Computed values

Task: estimate the HSE06 result for half-Heusler NbRuSb (space group F-43m).
Answer: theoretical band gap 1.01 eV